Calculated properties

Task: estimate the transition-state theory on CCSD(T)//PBE0-D3(BJ) result for the gas-phase reaction TaEtCl4 → TaHCl4 + C2H4 (remark: not checked against measurements; the saddle lies below the separated products).
Answer: log10 of the high-pressure rate constant in s⁻¹ (200 °C) 0.9, log10 of the high-pressure rate constant in s⁻¹ (300 °C) 3.0 and log10 of the high-pressure rate constant in s⁻¹ (400 °C) 4.5

Q: What does r2SCAN meta-GGA give for an In atom (with a share of the trapped electrons; neighbours O at 2.11, 2.18, 2.19, 2.44 and 2.58 Å; nearest metal Ga at 2.72 Å; 1.71 Å from the defect) at an O vacancy (charge 0; the missing O was bonded to 2 In and 1 Ga; nearest metals Ga at 1.6 Å, In at 1.7 Å, In at 2.5 Å, In at 3.5 Å and In at 3.5 Å) in InGaZnO4 (amorphous, quench rate = 270 K/ps) (remark: a learned potential made the glass)?
A: The gain of s electrons in the atom's sphere (relative to the same atom without the defect) is 0.09.

Task: estimate the r2SCAN+rVV10 result for a C atom (in C8H10O2Ru; bonded to 2 H, C and Ru; one of 2 alike) of the adsorbed product of the step Ru(dmbd)(CO)3 → Ru(dmbd)(CO)2* + CO* (dmbd = 2,3-dimethylbutadiene) on bare (0001)-oriented cobalt surface (adsorbate coverage of 1.19 per nm²) (remark: the product may have lower forms).
Answer: bond length C-H 1.08 Å, bond length C-C 1.41 Å, bond length C-Ru 2.29 Å and height above the adsorbate-free surface's top heavy atom 3.4 Å

Q: What does TASK on r2SCAN geometries give for heavily doped β-Ga2O3 (C2/m) in which Ta occupies 2.5% of the Ga positions (N_Ta = 9.5×10²⁰ cm⁻³) (neutral dopants periodically arranged on sites with 6-fold oxygen coordination, undoped lattice constants from r2SCAN, SOC omitted) (remark: not checked against measurements)?
A: The mean energy of the minority-spin Ta d level in the conduction band (above the valence band edge) is 6.08 eV, the bottom of the minority-spin Ta d level in the conduction band (above the valence band edge) is 5.69 eV, the top of the minority-spin Ta d level in the conduction band (above the valence band edge) is 6.41 eV, the filling of the minority-spin Ta d level in the conduction band is 0.0 % and the share on Ta of the minority-spin Ta d level in the conduction band is 64 %.

Task: estimate the ωB97M-V//ωB97X-D3(BJ) result for gaseous MgF (name: magnesium monofluoride).
Answer: Mg 3s share of the extra electron's orbital in the relaxed anion 82 %, share of the extra electron's orbital in the relaxed anion that lies outside the free atoms' occupied shells 13 % and root-mean-square radius of the extra electron's orbital in the relaxed anion 2.3 Å

Task: estimate the r2SCAN+rVV10 result for Ag adatom on free-standing single-layer hexagonal BN with an SW defect (adsorption from the upper side, 72 sheet atoms per supercell) (remark: the atom heals the defect).
Answer: highest filled level relative to the vacuum (on the atom's side) -4.52 eV and lowest empty level relative to the vacuum (on the atom's side) -3.22 eV

Task: estimate the HSE06 hybrid DFT result for the Fe_i defect in GeAsSe in Pnna (remark: this charge state isn't settled).
Answer: distance from the Fe atom to its nearest neighbour, Se (charge +2) 2.49 Å, distance from the Fe atom to its nearest neighbour, Se (charge +1) 2.46 Å, distance from the Fe atom to its nearest neighbour, Ge (charge 0) 2.32 Å and distance from the Fe atom to its nearest neighbour, Ge (charge -3) 2.30 Å

Q: What does PBEsol + Boltzmann transport with a constant relaxation time give for Bi2Te3-type In2Te3 (r2SCAN lattice parameters and atomic positions) (remark: the same calculation in r2SCAN missed its lab check on Hall coefficients for a constant mean free path; without dispersion, so weakly bound layers or chains may lie too far apart; so anisotropic that a polycrystal's value can lie far from the mean)?
A: The ordinary weak-field Hall coefficient at 295 K (negative if electron-like) (field along a) is -28.7 ×10⁻¹⁰ m³/C, the ordinary weak-field Hall coefficient at 295 K (negative if electron-like) (field along c) is -33.5 ×10⁻¹⁰ m³/C and the ordinary weak-field Hall coefficient at 295 K (negative if electron-like) (averaged over directions) is -30.3 ×10⁻¹⁰ m³/C.

Task: estimate the r2SCAN+rVV10 result for MoO2Cl2 adsorbed on a full inhibitor layer of methanethiol (bound by MeSH + OH* → CH3S* + H2O; 4.5 per nm²), less one molecule per cell, on a-Al2O3 with an OH site density of 7.2 sites/nm² (supercell area of 1.11 nm²) (remark: one patch of a glass that a learned potential made; the slab has a lower form).
Answer: shortest distance from the molecule's O to the surface's H 1.62 Å, shortest distance from the molecule's Mo to an inhibitor's S 2.55 Å, height of the precursor's Mo above the undisturbed layer's top heavy atom -0.3 Å and net Bader charge of the adsorbed molecule -0.31 e

Task: estimate the r2SCAN meta-GGA result for interstitial F in TiSi2 in Cmcm (under 1 bar each of HF and H2, if no compound forms) (remark: not checked against measurements).
Answer: log10 of the solubility in F atoms per host atom (100 °C) -47.0, log10 of the solubility in F atoms per host atom (400 °C) -28.1 and log10 of the solubility in F atoms per host atom (800 °C) -19.2

Task: estimate the transition-state theory on optB88-vdW//r2SCAN+rVV10 result for bis(cyclopentadienyl)dimethylhafnium adsorbed on a full inhibitor layer of acetic acid (bound by AcOH + NH2* → C2H3O2* + NH3; 4.3 per nm²), less one molecule per cell, on amorphous Si3N4 with 4.3 NH2 and 4.3 NH per nm² (1.16 nm² cell, gas at 10 Pa) (remark: not checked against measurements; one patch of a glass that a learned potential made; the slab has a lower form; with estimated vibrations).
Answer: log10 of the equilibrium fractional coverage by the intact molecule, ignoring reactions (250 °C) -3.9

Task: estimate the r2SCAN meta-GGA result for W on Ga's site in beta-Ga2O3 in C2/m (on the Ga site with 6 O neighbours at a mean 2.00 Å, net spin 0 μB at charge +3 and 1 μB at charge +2) (remark: this method missed its lab check).
Answer: transition level above valence band (+3/+2) 1.26 eV and transition level below conduction band (+3/+2) 1.76 eV

Q: What does ωB97X-D3(BJ) give for AlCl3 + SiH2 → Al(SiH2Cl)Cl2 (insertion, gas phase)?
A: The Hirshfeld charge on the Al in the product is 0.45 e and the Hirshfeld charge on the Si in the product is 0.19 e.

Task: estimate the LAK on r2SCAN geometries result for an In atom (bonded to 6 O at 2.09 to 2.40 Å) in amorphous InGaZnO_x (In/Ga/Zn molar ratio 2/1/1) (quenched, defect-free, sample ID 3) (remark: such values missed their lab check, which had only other elements; a learned potential made the glass).
Answer: quadrupole coupling C_Q of ¹¹⁵In 244 MHz

Task: estimate the r2SCAN+rVV10 result for Cd-substituted ZnO in the layered hexagonal phase, kept flat, with Cd at 16.7% cation-site occupancy (fully relaxed Zn40Cd8O48 supercell, one special quasi-random structure).
Answer: volume per cation site 23.67 Å³ and c/a ratio 1.301

Task: estimate the rev-vdW-DF2//r2SCAN+rVV10 result for the reaction In* + 3 F* + 2 CO(g) → In vacancy + InF3(CO)2(g) at a top In atom (originally bonded to 3 O and 3 F) on F-terminated bixbyite In2O3(111) (3.4 F nm⁻²) (cell area 1.78 nm²) (remark: not checked against measurements).
Answer: overall reaction energy per atom removed 4.73 eV